Formula	Symmetry	System	Method	Remark	Result
WMoN3F3	Cm	-1.2% biaxial strain in the (100) plane	PBEsol	-	DOS within ~0.2 eV of EF 0.388 states/eV per atom; strain energy per atom 4.476 meV atom⁻¹; mean in-plane stress σ∥ (positive = tensile) -3.479 GPa
γ-TiH	P42/mmc, #131	-	PBE	-	DOS within ~0.2 eV of EF 0.586 states/eV per atom; mean Fermi velocity ⟨vF⟩ 2.447 10⁵ m/s
ScAs	P63/mmc, #194	wurtzite-type initial configuration	WC	-	DOS within ~0.2 eV of EF 0.072 states/eV per atom
HfZrNb2Se8	-	sheet	PBE	-	DOS within ~0.2 eV of EF 0.438 states/eV per atom
ThCu2Sn2	P4/nmm, #129	+2% biaxial (001) strain at constant perpendicular cell length	r2SCAN	doubtful	DOS within ~0.2 eV of EF 0.309 states/eV per atom
BaSrTi2Se6	P4/mmm	at 8 GPa	PBE	doubtful	DOS within ~0.2 eV of EF 0.293 states/eV per atom
TiReS4	P-6m2	at 6 GPa	r²SCAN+rVV10	-	DOS within ~0.2 eV of EF 0.774 states/eV per atom
TiPdGe2	Pmn21, #31	-	PBE	-	DOS within ~0.2 eV of EF 0.392 states/eV per atom